Relaxed structures from a DFT study of a neutral Te atom on Si's site in Br-covered Si(001)-2×1

They can include metastable forms and reference structures, such as a clean host or a free molecule. Learned potentials proposed many of the starting structures, and made any amorphous part.

A slab (Br16H32Si223Te), relaxed in r2SCAN+rVV10 with the first 64 atoms held:
272
Lattice="15.3748 0 0 0 15.3748 0 0 0 32.5" pbc="T T F"
H 1.133 1.922 6
H 2.711 1.922 6
H 4.977 1.922 6
H 6.554 1.922 6
H 8.82 1.922 6
H 10.398 1.922 6
H 12.664 1.922 6
H 14.242 1.922 6
H 1.133 5.766 6
H 2.711 5.766 6
H 4.977 5.766 6
H 6.554 5.766 6
H 8.82 5.766 6
H 10.398 5.766 6
H 12.664 5.766 6
H 14.242 5.766 6
H 1.133 9.609 6
H 2.711 9.609 6
H 4.977 9.609 6
H 6.554 9.609 6
H 8.82 9.609 6
H 10.398 9.609 6
H 12.664 9.609 6
H 14.242 9.609 6
H 1.133 13.453 6
H 2.711 13.453 6
H 4.977 13.453 6
H 6.554 13.453 6
H 8.82 13.453 6
H 10.398 13.453 6
H 12.664 13.453 6
H 14.242 13.453 6
Si 0 1.922 6.968
Si 3.844 1.922 6.968
Si 7.687 1.922 6.968
Si 11.531 1.922 6.968
Si 0 5.766 6.968
Si 3.844 5.766 6.968
Si 7.687 5.766 6.968
Si 11.531 5.766 6.968
Si 0 9.609 6.968
Si 3.844 9.609 6.968
Si 7.687 9.609 6.968
Si 11.531 9.609 6.968
Si 0 13.453 6.968
Si 3.844 13.453 6.968
Si 7.687 13.453 6.968
Si 11.531 13.453 6.968
Si 0 0 8.327
Si 3.844 0 8.327
Si 7.687 0 8.327
Si 11.531 0 8.327
Si 0 3.844 8.327
Si 3.844 3.844 8.327
Si 7.687 3.844 8.327
Si 11.531 3.844 8.327
Si 0 7.687 8.327
Si 3.844 7.687 8.327
Si 7.687 7.687 8.327
Si 11.531 7.687 8.327
Si 0 11.531 8.327
Si 3.844 11.531 8.327
Si 7.687 11.531 8.327
Si 11.531 11.531 8.327
Si 1.922 0 9.681
Si 5.766 0 9.687
Si 9.609 0 9.681
Si 13.453 0 9.687
Si 1.922 3.844 9.681
Si 5.766 3.843 9.688
Si 9.609 3.844 9.681
Si 13.453 3.844 9.687
Si 1.922 7.687 9.681
Si 5.765 7.687 9.688
Si 9.609 7.687 9.682
Si 13.453 7.687 9.687
Si 1.922 11.531 9.681
Si 5.766 11.531 9.688
Si 9.609 11.531 9.681
Si 13.453 11.531 9.687
Si 1.922 1.922 11.036
Si 5.766 1.921 11.049
Si 9.609 1.922 11.037
Si 13.453 1.922 11.048
Si 1.922 5.765 11.037
Si 5.765 5.765 11.049
Si 9.609 5.765 11.037
Si 13.453 5.765 11.048
Si 1.922 9.609 11.037
Si 5.765 9.609 11.049
Si 9.609 9.609 11.037
Si 13.453 9.609 11.048
Si 1.922 13.453 11.036
Si 5.765 13.453 11.049
Si 9.609 13.453 11.037
Si 13.453 13.453 11.047
Si 0.007 1.921 12.4
Si 3.836 1.922 12.401
Si 7.694 1.921 12.402
Si 11.525 1.922 12.401
Si 0.006 5.765 12.401
Si 3.836 5.765 12.402
Si 7.694 5.765 12.402
Si 11.525 5.765 12.401
Si 0.006 9.609 12.401
Si 3.836 9.61 12.402
Si 7.694 9.609 12.402
Si 11.525 9.61 12.401
Si 0.007 13.454 12.4
Si 3.836 13.454 12.401
Si 7.694 13.454 12.402
Si 11.525 13.454 12.4
Si 0.011 0 13.761
Si 3.832 0 13.761
Si 7.698 0 13.764
Si 11.522 0 13.759
Si 0.01 3.842 13.759
Si 3.832 3.843 13.761
Si 7.697 3.842 13.761
Si 11.522 3.843 13.76
Si 0.01 7.687 13.76
Si 3.832 7.688 13.76
Si 7.698 7.687 13.761
Si 11.522 7.688 13.759
Si 0.01 11.532 13.759
Si 3.832 11.533 13.761
Si 7.698 11.532 13.761
Si 11.522 11.532 13.76
Si 1.921 0 15.144
Si 5.763 0 15.099
Si 9.613 0 15.142
Si 13.454 0 15.098
Si 1.92 3.842 15.141
Si 5.764 3.842 15.097
Si 9.61 3.842 15.14
Si 13.454 3.841 15.097
Si 1.921 7.687 15.142
Si 5.764 7.687 15.097
Si 9.611 7.687 15.14
Si 13.453 7.687 15.098
Si 1.92 11.532 15.141
Si 5.764 11.533 15.097
Si 9.61 11.533 15.14
Si 13.454 11.534 15.097
Si 5.763 1.921 16.45
Si 5.763 5.764 16.446
Si 13.456 5.763 16.446
Si 5.763 9.611 16.446
Si 13.456 9.612 16.446
Si 1.919 1.922 16.512
Si 9.613 1.922 16.51
Si 13.453 1.92 16.45
Si 1.919 5.764 16.508
Si 9.612 5.765 16.506
Si 1.919 9.611 16.508
Si 9.612 9.61 16.506
Si 1.92 13.452 16.512
Si 5.763 13.453 16.45
Si 9.613 13.453 16.51
Si 13.453 13.455 16.45
Si 3.873 1.924 17.841
Si 7.657 1.917 17.834
Si 11.566 1.922 17.843
Si 15.34 1.921 17.843
Si 3.873 5.763 17.836
Si 7.656 5.763 17.83
Si 11.567 5.76 17.834
Si 15.342 5.765 17.84
Si 3.873 9.611 17.836
Si 7.656 9.612 17.83
Si 11.567 9.614 17.834
Si 15.342 9.61 17.84
Si 3.873 13.45 17.841
Si 7.657 13.458 17.834
Si 11.566 13.453 17.843
Si 15.341 13.454 17.843
Si 3.885 0 19.197
Si 7.64 0 19.201
Si 11.573 0 19.203
Si 15.325 0 19.205
Si 3.888 3.846 19.202
Si 7.644 3.84 19.188
Si 11.583 3.845 19.203
Si 15.327 3.844 19.201
Si 3.883 7.687 19.19
Si 7.639 7.688 19.183
Si 11.59 7.687 19.181
Si 15.329 7.688 19.2
Si 3.888 11.528 19.203
Si 7.644 11.535 19.188
Si 11.583 11.53 19.204
Si 15.327 11.531 19.201
Si 9.619 7.688 20.424
Si 1.921 0 20.466
Si 9.606 0 20.47
Si 1.917 3.845 20.466
Si 9.607 3.838 20.456
Si 1.921 7.687 20.463
Si 1.917 11.53 20.466
Si 9.607 11.537 20.456
Si 5.759 0 20.646
Si 5.775 3.841 20.643
Si 5.761 7.687 20.631
Si 5.776 11.534 20.643
Si 13.447 0 20.656
Si 13.457 3.85 20.662
Si 13.452 7.687 20.651
Si 13.457 11.525 20.662
Si 1.919 1.923 21.793
Si 9.603 1.925 21.797
Si 1.915 5.768 21.793
Si 9.612 5.779 21.754
Si 1.915 9.607 21.793
Si 9.612 9.596 21.755
Si 1.919 13.452 21.793
Si 9.604 13.45 21.797
Si 5.759 1.921 22.04
Si 5.778 5.771 22.025
Si 5.778 9.604 22.025
Si 5.759 13.454 22.04
Si 13.447 1.924 22.051
Si 13.462 5.779 22.061
Si 13.462 9.596 22.061
Si 13.446 13.451 22.051
Si 7.812 5.794 23.234
Si 7.812 9.582 23.235
Si 0.094 1.92 23.282
Si 3.744 1.925 23.285
Si 7.772 1.921 23.283
Si 11.426 1.926 23.292
Si 3.761 5.749 23.254
Si 11.408 5.743 23.256
Si 0.11 5.788 23.318
Si 0.11 9.587 23.318
Si 3.761 9.626 23.254
Si 11.408 9.633 23.256
Si 3.744 13.449 23.286
Si 11.426 13.449 23.293
Si 0.094 13.455 23.282
Si 7.772 13.454 23.283
Si 0.717 0 24.496
Si 3.13 0 24.492
Si 8.397 0 24.498
Si 10.81 0 24.496
Si 0.707 3.843 24.491
Si 3.121 3.848 24.498
Si 10.781 3.844 24.501
Si 8.37 3.868 24.46
Si 3.23 7.687 24.452
Si 10.951 7.687 24.485
Si 0.707 11.532 24.491
Si 3.121 11.527 24.498
Si 8.369 11.509 24.461
Si 10.781 11.532 24.502
Si 0.815 7.687 24.55
Te 8.305 7.688 25.124
Br 12.18 7.687 26.307
Br 4.263 7.688 26.427
Br 7.59 4.009 26.532
Br 7.587 11.37 26.532
Br 3.874 0 26.583
Br 7.678 0.001 26.598
Br 11.557 0.001 26.587
Br 15.37 0 26.595
Br 15.298 3.846 26.569
Br 3.806 3.863 26.608
Br 11.457 3.901 26.611
Br 3.804 11.512 26.609
Br 11.456 11.475 26.611
Br 15.297 11.528 26.568
Br 0.351 7.687 26.725
Br 8.946 7.7 27.867

A slab (Br16H32Si223Te), relaxed in r2SCAN+rVV10 with the first 64 atoms held:
272
Lattice="15.3748 0 0 0 15.3748 0 0 0 32.5" pbc="T T F"
H 1.133 1.922 6
H 2.711 1.922 6
H 4.977 1.922 6
H 6.554 1.922 6
H 8.82 1.922 6
H 10.398 1.922 6
H 12.664 1.922 6
H 14.242 1.922 6
H 1.133 5.766 6
H 2.711 5.766 6
H 4.977 5.766 6
H 6.554 5.766 6
H 8.82 5.766 6
H 10.398 5.766 6
H 12.664 5.766 6
H 14.242 5.766 6
H 1.133 9.609 6
H 2.711 9.609 6
H 4.977 9.609 6
H 6.554 9.609 6
H 8.82 9.609 6
H 10.398 9.609 6
H 12.664 9.609 6
H 14.242 9.609 6
H 1.133 13.453 6
H 2.711 13.453 6
H 4.977 13.453 6
H 6.554 13.453 6
H 8.82 13.453 6
H 10.398 13.453 6
H 12.664 13.453 6
H 14.242 13.453 6
Si 0 1.922 6.968
Si 3.844 1.922 6.968
Si 7.687 1.922 6.968
Si 11.531 1.922 6.968
Si 0 5.766 6.968
Si 3.844 5.766 6.968
Si 7.687 5.766 6.968
Si 11.531 5.766 6.968
Si 0 9.609 6.968
Si 3.844 9.609 6.968
Si 7.687 9.609 6.968
Si 11.531 9.609 6.968
Si 0 13.453 6.968
Si 3.844 13.453 6.968
Si 7.687 13.453 6.968
Si 11.531 13.453 6.968
Si 0 0 8.327
Si 3.844 0 8.327
Si 7.687 0 8.327
Si 11.531 0 8.327
Si 0 3.844 8.327
Si 3.844 3.844 8.327
Si 7.687 3.844 8.327
Si 11.531 3.844 8.327
Si 0 7.687 8.327
Si 3.844 7.687 8.327
Si 7.687 7.687 8.327
Si 11.531 7.687 8.327
Si 0 11.531 8.327
Si 3.844 11.531 8.327
Si 7.687 11.531 8.327
Si 11.531 11.531 8.327
Si 1.922 0 9.683
Si 5.766 0 9.687
Si 9.609 0 9.681
Si 13.452 0.001 9.685
Si 1.922 3.843 9.683
Si 5.766 3.844 9.687
Si 9.609 3.844 9.681
Si 13.453 3.844 9.687
Si 1.922 7.688 9.683
Si 5.766 7.687 9.687
Si 9.609 7.687 9.681
Si 13.453 7.688 9.687
Si 1.922 11.531 9.683
Si 5.766 11.531 9.687
Si 9.609 11.531 9.681
Si 13.452 11.53 9.685
Si 1.922 1.922 11.04
Si 5.767 1.922 11.048
Si 9.61 1.922 11.037
Si 13.453 1.922 11.047
Si 1.922 5.766 11.039
Si 5.766 5.766 11.048
Si 9.609 5.766 11.037
Si 13.452 5.766 11.047
Si 1.922 9.609 11.04
Si 5.767 9.609 11.048
Si 9.61 9.609 11.037
Si 13.453 9.609 11.047
Si 1.92 13.453 11.04
Si 5.767 13.453 11.047
Si 9.609 13.453 11.037
Si 13.449 13.453 11.042
Si 0.005 1.922 12.403
Si 3.84 1.922 12.401
Si 7.695 1.922 12.403
Si 11.526 1.922 12.401
Si 0.004 5.765 12.401
Si 3.839 5.766 12.402
Si 7.695 5.766 12.402
Si 11.525 5.766 12.401
Si 0.004 9.609 12.403
Si 3.84 9.609 12.401
Si 7.695 9.609 12.403
Si 11.525 9.609 12.401
Si 3.84 13.453 12.4
Si 7.695 13.453 12.402
Si 11.525 13.453 12.399
Si 15.373 13.453 12.396
Si 3.839 -0.001 13.759
Si 7.701 0 13.762
Si 11.522 0 13.758
Si 0.006 3.845 13.762
Si 3.836 3.844 13.761
Si 7.699 3.844 13.762
Si 11.522 3.844 13.76
Si 0.006 7.686 13.762
Si 3.836 7.688 13.761
Si 7.699 7.687 13.762
Si 11.522 7.688 13.76
Si 0.002 11.534 13.758
Si 3.839 11.531 13.76
Si 7.7 11.531 13.762
Si 11.522 11.532 13.759
Si 0.002 15.371 13.758
Si 5.771 -0.001 15.102
Si 9.614 -0.001 15.141
Si 13.447 0.002 15.104
Si 1.921 3.844 15.135
Si 5.768 3.844 15.101
Si 9.612 3.844 15.141
Si 13.449 3.846 15.105
Si 1.921 7.688 15.135
Si 5.768 7.688 15.101
Si 9.612 7.688 15.141
Si 13.449 7.686 15.105
Si 1.919 11.538 15.126
Si 5.771 11.532 15.103
Si 9.614 11.532 15.141
Si 13.447 11.529 15.104
Si 1.919 15.368 15.126
Si 1.91 1.912 16.486
Si 5.768 1.921 16.452
Si 9.614 1.921 16.508
Si 13.442 1.925 16.458
Si 1.923 5.766 16.502
Si 5.767 5.766 16.451
Si 9.614 5.765 16.509
Si 13.445 5.766 16.46
Si 1.911 9.619 16.488
Si 5.768 9.61 16.453
Si 9.614 9.61 16.509
Si 13.442 9.605 16.458
Si 1.936 13.453 16.5
Si 5.779 13.453 16.457
Si 9.619 13.453 16.511
Si 13.454 13.453 16.451
Si 3.857 1.906 17.812
Si 7.667 1.918 17.838
Si 15.342 1.918 17.829
Si 3.873 5.766 17.836
Si 7.662 5.766 17.837
Si 15.345 5.765 17.835
Si 3.858 9.626 17.814
Si 7.667 9.613 17.84
Si 15.342 9.612 17.83
Si 3.887 13.453 17.843
Si 7.672 13.453 17.848
Si 11.567 13.453 17.848
Si 15.357 13.453 17.821
Si 11.553 1.933 17.859
Si 11.555 5.766 17.859
Si 11.553 9.6 17.859
Si 3.902 0.004 19.198
Si 7.663 0.003 19.208
Si 11.586 0.004 19.207
Si 3.861 3.821 19.166
Si 7.653 3.843 19.189
Si 15.319 3.839 19.188
Si 11.556 3.855 19.234
Si 3.862 7.709 19.167
Si 7.652 7.687 19.19
Si 11.555 7.678 19.235
Si 15.319 7.69 19.189
Si 3.904 11.528 19.199
Si 7.664 11.529 19.208
Si 11.586 11.529 19.208
Si 15.347 11.538 19.182
Si 15.345 15.368 19.182
Si 9.627 0.005 20.485
Si 1.907 3.837 20.452
Si 9.582 3.845 20.519
Si 1.908 7.693 20.452
Si 9.581 7.689 20.52
Si 1.934 11.534 20.455
Si 9.627 11.527 20.486
Si 1.932 15.372 20.455
Si 5.747 3.8 20.574
Si 5.747 7.728 20.578
Si 13.481 11.54 20.634
Si 13.479 15.367 20.634
Si 5.785 0.004 20.651
Si 13.455 3.847 20.653
Si 13.454 7.686 20.655
Si 5.787 11.528 20.651
Si 1.932 1.918 21.781
Si 9.641 1.921 21.83
Si 1.864 5.765 21.769
Si 5.596 5.763 21.803
Si 1.933 9.613 21.78
Si 9.639 9.612 21.833
Si 1.939 13.453 21.786
Si 9.632 13.454 21.805
Si 9.61 5.767 21.874
Si 5.795 1.932 22.045
Si 13.493 1.91 22.024
Si 5.796 9.6 22.047
Si 13.494 9.624 22.023
Si 5.78 13.453 22.039
Si 13.474 13.454 22.035
Si 13.439 5.766 22.053
Si 3.714 5.764 23.197
Si 0.122 1.924 23.286
Si 3.766 1.913 23.257
Si 7.819 1.88 23.316
Si 11.497 1.898 23.281
Si 0.08 5.766 23.309
Si 0.123 9.607 23.286
Si 3.766 9.619 23.256
Si 11.498 9.635 23.281
Si 7.819 9.656 23.32
Si 0.115 13.454 23.275
Si 3.764 13.452 23.28
Si 7.797 13.456 23.277
Si 11.466 13.453 23.289
Si 11.448 5.767 23.352
Te 7.608 5.77 23.637
Si 3.17 3.848 24.439
Si 3.175 7.682 24.436
Si 3.145 0.002 24.486
Si 0.759 3.845 24.499
Si 0.763 7.687 24.5
Si 10.986 7.751 24.55
Si 0.732 11.534 24.487
Si 3.143 11.529 24.487
Si 10.838 11.538 24.498
Si 8.43 11.568 24.494
Si 8.433 15.344 24.493
Si 0.733 15.372 24.488
Si 10.842 15.369 24.497
Si 10.978 3.784 24.55
Si 8.655 3.535 24.712
Si 8.665 8.007 24.716
Br 4.029 3.866 26.49
Br 4.043 7.666 26.483
Br 3.873 0.014 26.584
Br 11.551 0.01 26.602
Br 0.159 3.834 26.639
Br 11.833 3.851 26.594
Br 0.176 7.697 26.643
Br 11.854 7.687 26.588
Br 3.867 11.518 26.587
Br 11.546 11.526 26.604
Br 15.357 11.533 26.578
Br 7.673 11.564 26.583
Br 7.678 15.342 26.583
Br 15.363 15.371 26.581
Br 7.903 3.736 26.782
Br 7.915 7.785 26.784

A slab (Br16H32Si223Te), relaxed in r2SCAN+rVV10 with the first 64 atoms held:
272
Lattice="15.3748 0 0 0 15.3748 0 0 0 32.5" pbc="T T F"
H 1.133 1.922 6
H 2.711 1.922 6
H 4.977 1.922 6
H 6.554 1.922 6
H 8.82 1.922 6
H 10.398 1.922 6
H 12.664 1.922 6
H 14.242 1.922 6
H 1.133 5.766 6
H 2.711 5.766 6
H 4.977 5.766 6
H 6.554 5.766 6
H 8.82 5.766 6
H 10.398 5.766 6
H 12.664 5.766 6
H 14.242 5.766 6
H 1.133 9.609 6
H 2.711 9.609 6
H 4.977 9.609 6
H 6.554 9.609 6
H 8.82 9.609 6
H 10.398 9.609 6
H 12.664 9.609 6
H 14.242 9.609 6
H 1.133 13.453 6
H 2.711 13.453 6
H 4.977 13.453 6
H 6.554 13.453 6
H 8.82 13.453 6
H 10.398 13.453 6
H 12.664 13.453 6
H 14.242 13.453 6
Si 0 1.922 6.968
Si 3.844 1.922 6.968
Si 7.687 1.922 6.968
Si 11.531 1.922 6.968
Si 0 5.766 6.968
Si 3.844 5.766 6.968
Si 7.687 5.766 6.968
Si 11.531 5.766 6.968
Si 0 9.609 6.968
Si 3.844 9.609 6.968
Si 7.687 9.609 6.968
Si 11.531 9.609 6.968
Si 0 13.453 6.968
Si 3.844 13.453 6.968
Si 7.687 13.453 6.968
Si 11.531 13.453 6.968
Si 0 0 8.327
Si 3.844 0 8.327
Si 7.687 0 8.327
Si 11.531 0 8.327
Si 0 3.844 8.327
Si 3.844 3.844 8.327
Si 7.687 3.844 8.327
Si 11.531 3.844 8.327
Si 0 7.687 8.327
Si 3.844 7.687 8.327
Si 7.687 7.687 8.327
Si 11.531 7.687 8.327
Si 0 11.531 8.327
Si 3.844 11.531 8.327
Si 7.687 11.531 8.327
Si 11.531 11.531 8.327
Si 1.922 0 9.682
Si 5.766 0 9.687
Si 9.609 0 9.682
Si 13.453 0.002 9.683
Si 1.922 3.843 9.682
Si 5.766 3.844 9.687
Si 9.609 3.843 9.682
Si 13.453 3.843 9.686
Si 1.922 7.688 9.682
Si 5.766 7.687 9.687
Si 9.609 7.688 9.682
Si 13.453 7.688 9.686
Si 1.922 11.531 9.682
Si 5.766 11.531 9.687
Si 9.609 11.531 9.682
Si 13.453 11.53 9.684
Si 1.922 1.921 11.04
Si 5.766 1.922 11.049
Si 9.61 1.922 11.039
Si 13.453 1.922 11.046
Si 1.921 5.766 11.039
Si 5.766 5.765 11.049
Si 9.61 5.765 11.039
Si 13.453 5.765 11.045
Si 1.922 9.61 11.04
Si 5.766 9.609 11.049
Si 9.61 9.61 11.039
Si 13.453 9.61 11.046
Si 1.922 13.453 11.039
Si 5.766 13.453 11.047
Si 9.609 13.453 11.039
Si 13.453 13.454 11.036
Si 0.005 1.921 12.402
Si 3.839 1.921 12.404
Si 7.693 1.922 12.404
Si 11.527 1.921 12.402
Si 0.004 5.766 12.401
Si 3.837 5.765 12.403
Si 7.694 5.766 12.403
Si 11.527 5.765 12.401
Si 0.004 9.61 12.402
Si 3.839 9.609 12.403
Si 7.693 9.61 12.404
Si 11.527 9.61 12.402
Si -0.001 13.454 12.393
Si 3.839 13.452 12.402
Si 7.692 13.453 12.402
Si 11.531 13.453 12.394
Si 7.696 0 13.763
Si 0.007 3.844 13.761
Si 3.835 3.844 13.762
Si 7.698 3.844 13.762
Si 11.525 3.843 13.761
Si 0.006 7.688 13.76
Si 3.834 7.686 13.762
Si 7.697 7.687 13.762
Si 11.524 7.687 13.761
Si 0.003 11.537 13.755
Si 3.836 11.531 13.762
Si 7.696 11.532 13.763
Si 11.528 11.536 13.756
Si 0.003 15.37 13.757
Si 3.836 15.373 13.763
Si 11.527 15.37 13.756
Si 13.452 -0.001 15.105
Si 1.919 3.843 15.136
Si 5.766 3.843 15.102
Si 9.613 3.842 15.136
Si 13.453 3.844 15.105
Si 1.918 7.689 15.135
Si 5.766 7.687 15.102
Si 9.613 7.688 15.137
Si 13.452 7.686 15.105
Si 1.915 11.54 15.127
Si 5.767 11.532 15.107
Si 9.617 11.539 15.13
Si 13.453 11.531 15.105
Si 1.916 15.366 15.13
Si 5.766 15.373 15.107
Si 9.616 15.367 15.13
Si 1.909 1.912 16.49
Si 5.767 1.924 16.456
Si 9.623 1.912 16.492
Si 13.452 1.923 16.457
Si 1.917 5.766 16.502
Si 5.766 5.765 16.455
Si 9.614 5.764 16.504
Si 13.452 5.765 16.458
Si 1.907 9.621 16.488
Si 5.766 9.607 16.457
Si 9.623 9.618 16.491
Si 13.453 9.607 16.457
Si 1.925 13.452 16.507
Si 5.767 13.452 16.465
Si 9.609 13.453 16.508
Si 13.453 13.452 16.458
Si 3.859 1.908 17.822
Si 7.674 1.904 17.824
Si 11.561 1.923 17.845
Si 15.346 1.92 17.842
Si 3.866 5.768 17.835
Si 7.666 5.763 17.838
Si 11.558 5.765 17.847
Si 15.348 5.764 17.845
Si 3.855 9.628 17.818
Si 7.675 9.621 17.823
Si 11.56 9.608 17.844
Si 15.345 9.608 17.842
Si 15.351 13.45 17.84
Si 11.556 13.454 17.843
Si 3.871 13.455 17.852
Si 7.663 13.45 17.852
Si 3.889 0.007 19.21
Si 7.651 0.002 19.21
Si 11.574 0.001 19.203
Si 3.845 3.83 19.167
Si 7.687 3.825 19.168
Si 11.574 3.845 19.209
Si 15.329 3.843 19.205
Si 3.842 7.708 19.16
Si 7.688 7.702 19.167
Si 11.575 7.686 19.209
Si 15.33 7.685 19.205
Si 3.885 11.527 19.209
Si 7.647 11.523 19.21
Si 11.571 11.531 19.202
Si 15.334 11.529 19.2
Si 15.337 15.371 19.199
Si 5.76 7.976 20.45
Si 1.923 0.001 20.476
Si 9.614 0.002 20.481
Si 5.766 3.568 20.464
Si 1.913 3.84 20.485
Si 9.614 3.843 20.49
Si 1.916 7.688 20.483
Si 9.616 7.685 20.491
Si 1.92 11.528 20.477
Si 9.611 11.526 20.479
Si 13.455 11.534 20.639
Si 13.456 15.368 20.639
Si 13.455 3.843 20.657
Si 13.453 7.686 20.657
Si 5.766 11.534 20.654
Si 5.77 15.372 20.655
Si 1.919 1.919 21.815
Si 9.617 1.921 21.821
Si 1.882 5.765 21.807
Si 9.647 5.763 21.82
Si 1.919 9.608 21.815
Si 9.614 9.607 21.82
Si 1.922 13.452 21.8
Si 9.613 13.451 21.802
Si 13.458 1.908 22.031
Si 13.454 9.619 22.032
Si 5.768 13.452 22.046
Si 13.455 13.451 22.038
Si 5.773 1.882 22.084
Te 5.776 5.769 22.08
Si 13.454 5.764 22.058
Si 5.767 9.649 22.081
Si 0.083 1.909 23.294
Si 3.743 1.911 23.31
Si 7.797 1.917 23.324
Si 11.459 1.903 23.293
Si 0.084 5.764 23.317
Si 11.452 5.763 23.32
Si 0.081 9.622 23.292
Si 3.741 9.612 23.313
Si 7.792 9.611 23.319
Si 11.455 9.62 23.294
Si 11.442 13.45 23.286
Si 0.093 13.452 23.285
Si 3.749 13.45 23.284
Si 7.786 13.451 23.286
Si 3.522 5.764 23.462
Si 8.022 5.757 23.493
Si 0.679 3.821 24.526
Si 10.876 3.816 24.53
Si 0.674 7.708 24.524
Si 10.866 7.708 24.529
Si 0.71 11.539 24.502
Si 3.119 11.543 24.504
Si 8.414 11.544 24.506
Si 10.824 11.537 24.504
Si 0.711 15.365 24.504
Si 3.121 15.357 24.505
Si 8.417 15.356 24.507
Si 10.827 15.362 24.504
Si 3.082 3.778 24.581
Si 8.476 3.774 24.605
Si 3.076 7.746 24.584
Si 8.466 7.749 24.598
Br 11.627 3.841 26.618
Br 15.34 3.841 26.628
Br 11.607 7.688 26.621
Br 15.324 7.687 26.623
Br 3.858 11.543 26.599
Br 7.675 11.542 26.602
Br 11.552 11.53 26.603
Br 15.351 11.53 26.599
Br 3.861 15.364 26.6
Br 7.68 15.355 26.603
Br 11.558 15.372 26.602
Br 15.356 15.373 26.602
Br 3.852 3.816 26.659
Br 7.735 3.799 26.693
Br 3.839 7.717 26.664
Br 7.719 7.72 26.684
